Q: What does optB88-vdW on rev-vdW-DF2 geometries give for an ordered monolayer of the alcohol C18H38O (R-OH → RO* + ½ H2, R = octadecyl) on bare Au(111) (5.49 molecules per nm², 2 per cell) (remark: this kind of calculation missed its lab check; such changes were mostly too negative; noisy by about 0.05 eV; without the herringbone reconstruction)?
A: The Φ_coated − Φ_uncoated is -0.70 eV.

Q: What does TASK on r²SCAN geometries give for silicon-doped GaAlAs2 (P-4m2) containing 6.8×10²⁰ cm⁻³ of substitutional Si_Ga (6.25% of that sublattice) (periodically doped ordered alloy, neutral impurities, r2SCAN cell parameters from before doping, excluding SOC) (remark: not checked against measurements)?
A: The E_F − E_C (rigid-band approximation, undoped host at the same electron concentration) is 0.464 eV and the Fermi-level density of states N(E_F) for the same number of electrons in rigid host bands is 4.3e+21 per eV per cm³.

Q: What does r²SCAN+rVV10 give for a single Co adatom on Mo(110) with Ir in a quarter of its top layer (remark: the added element's arrangement is assumed)?
A: The nearest-neighbor Mo distance at the saddle point of the minimum-barrier hop is 2.34 Å, the adatom z coordinate at the saddle point of the easiest hop, with the clean surface's topmost atom at z = 0 is 1.83 Å, the Bader charge at the saddle point of the lowest-barrier hop is -0.12 e and the adatom local spin magnetic moment, magnitude, by Hirshfeld analysis at the saddle of the minimum-barrier hop is 1.91 μB.

Q: What does r²SCAN+rVV10 give for the etch step (*As)2(*AsH)GaBr → the surface without it + GaBr(g) (GaBr leaving; once the site has reacted with 1 HBr) on clean GaAs(110) surface (1.35 nm² surface cell) (remark: a structure isn't fully relaxed; it's only for a move to another site; its k-points omit Γ, so the gap may be too wide; the saddle may be that of another motion)?
A: The theoretical E_g of the thin slab at the TS, surface states included is 0.13 eV.